{"formula": "orthorhombic beryllium silicon nitride", "case": "Ti atom occupying a Si lattice site (Ti_Si), 1 in 8", "xc": "PBEsol", "ΔE_sub [eV]": 0.7}
{"formula": "manganese monoselenide", "sg": "I-4m2", "case": "Fe atom occupying a Mn lattice site (Fe_Mn), 1 in 16", "xc": "r²SCAN+rVV10", "ΔE_sub [eV]": 1.4}